Compound; System; Method; Remark; IIR per cell (E ⊥ surface) [km/mol]
Si(110) covered with hydrogen except at the reacting site; band of the Si-H stretch of SiH bonded to Ge and two Si (one mode per cell) beside the reacting site before the step BH3(g) → BH2* + H* (at two bonded surface atoms (bare Ge and bare Ge)), 1.3 nm² cell; PBEsol; not checked against measurements; 8.6
α-cristobalite SiO2(101) surface with 4.9 single silanol groups per nm²; "band of the Si-O stretch of O bonded to Mo and Si (mixed with the symmetric Mo-O stretch of O bonded to Mo; Mo-O stretch of O bonded to Mo and Si; one mode per cell) at the reacting site after the step O-SiMe3* + MoO2Cl2 → O-MoO2Cl* + SiMe3Cl (earlier: SiMe3(NMe2) binds at O-H and loses NMe2 as HNMe2), 1.6 nm² cell"; rev-vdW-DF2; "not checked against measurements; the product may have lower forms"; 300
hydroxylated α-Al2O3(1-102) (4.1 terminal OH/nm², 4.1 bridging OH/nm²); band of the O-H stretch of OH bonded to Al (4 modes per cell) at the reacting site before the step O-H* + HfCl4 → O-HfCl3* + HCl, 1.2 nm² cell; PBEsol; not checked against measurements; 65
clean Mo(110); "band of the bend of SiH bonded to four Mo (the lower in wavenumber of 2 such; one mode per cell) at the reacting site after the step SiH2Cl* → SiH2* + Cl* (earlier: SiH2Cl2 dissociates at its bond to Cl), 1.1 nm² cell"; r2SCAN+rVV10; "not checked against measurements; the product may have lower forms"; 0.0
amorphous InGaZnO4 with 6.9 OH per nm²; "band of the Al-O stretch of OH bonded to Al and In (mixed with the Al-O stretch of OH bonded to Al and Zn; one mode per cell) at the reacting site after the step O-AlCl2* + H2O → O-AlCl(OH)* + HCl (earlier: AlCl3 monomer binds at O-H and loses Cl as HCl), 1.2 nm² cell"; rev-vdW-DF2; "not checked against measurements; one small patch, and a learned potential made the glass; the product may have lower forms"; 1.4
Ru(0001), with a quarter layer of O in hcp hollows (2×2); "band of the C-C stretch of CH bonded to two C and Pt (mixed with the bend of CH bonded to two C and Pt; the 2nd highest in wavenumber of 3 such; 2 modes per cell) at the reacting site after the step Pt(MeCp)Me3 → Pt(MeCp)Me2* + Me*, 1.0 nm² cell"; r2SCAN+rVV10; "not checked against measurements; the product may have lower forms"; 1.7
β-Si3N4(0001) with NH2 and NH coverages of 6.0 and 6.0 nm⁻²; "band of the scissor of NH2 bonded to Hf (mixed with the scissor of NH2 bonded to Hf and Si; 2 modes per cell) at the reacting site after the step N-HfCl(NH2)2* + NH3 → N-Hf(NH2)3* + HCl (earlier: HfCl4 binds at N-H and loses Cl as HCl, then NH3 replaces the grafted group's Cl with NH2, releasing HCl (twice)), 1.5 nm² cell"; PBEsol; "not checked against measurements; the product may have lower forms"; 10
hydroxylated m-HfO2(-111) surface (OH coverage: 2.3 nm⁻² terminal, 2.3 nm⁻² bridging); band of the umbrella of CH3 bonded to Al and Hf (one mode per cell) at the reacting site after the step O-H* + AlMe3 → O-AlMe2* + CH4, 1.3 nm² cell; rev-vdW-DF2; "not checked against measurements; the product may have lower forms"; 1.7
bare Ir(111); "band of the rock of CH3 bonded to N (the 3rd highest in wavenumber of 3 such; one mode per cell) at the reacting site before the step SiMe3* → SiMe2* + Me* (earlier: SiMe3(NMe2) dissociates at its bond to NMe2), 1.0 nm² cell"; PBEsol; not checked against measurements; 0.0
clean Si0.75Ge0.25(001) with the 2×1 reconstruction; band of the wag of AsH2 bonded to Si (one mode per cell) at the reacting site after the step AsH3(g) → AsH2* + H* (at the two atoms of one dimer (bare Si and bare Si)), 2.4 nm² cell; rev-vdW-DF2; "not checked against measurements; the product may have lower forms"; 4.2
Ge(100)-(2×1) with 0.5 ML OH and 0.5 ML H (one of each on every dimer, OH all on one side of the row); "band of the scissor of CH2 bonded to C and N (mixed with the antisymmetric deformation of CH3 bonded to C; antisymmetric deformation of CH3 bonded to N; 3 modes per cell) at the reacting site after the step O-H* + Hf(NEtMe)4 → O-Hf(NEtMe)3* + HNEtMe, 1.3 nm² cell"; rev-vdW-DF2; "not checked against measurements; the product may have lower forms"; 0.6